1. Cr2WMoC4 (space group Pmm2), Co substituting for Cr (site 2 of 2), 1 in 8: BEEF-vdW (remark: doubtful: it includes the strain energy of another functional's geometry) substitution energy 1.70 eV
2. BaCaZn2Ga2 intermetallic (space group P-3m1), aluminum-for-gallium substitution, 1 in 8: HSE06 hybrid DFT substitution energy 0.44 eV
3. As3Ga4In2P3 (space group P1), tin-for-indium substitution (next to 2 As and 2 P), 1 in 4: HSE06 hybrid DFT (remark: doubtful: it includes the strain energy of another functional's geometry) substitution energy 1.45 eV
4. tetragonal yttrium dicarbide (space group I4/mmm), germanium-for-carbon substitution, 1 in 16: OFR2 (remark: doubtful: it includes the strain energy of another functional's geometry) substitution energy 1.93 eV
5. cristobalite silica (space group P41212), palladium-for-silicon substitution, 1 in 8: r2SCAN meta-GGA substitution energy 10.85 eV
6. AsCu3S4 (space group I-42m), mercury-for-copper substitution (site 1 of 2), 1 in 15: MACE-MPA-0 (machine-learned potential) substitution energy 0.78 eV
7. Ta2O5 (space group Cmmm), S substituting for O (site 3 of 3), 1 in 30: MACE-MPA-0 (machine-learned potential) substitution energy 4.31 eV
8. Ga2NP (space group Cm), Si substituting for Ga (site 1 of 6), 1 in 12: r2SCAN+SOC (remark: doubtful: it includes the strain energy of another functional's geometry) substitution energy 0.71 eV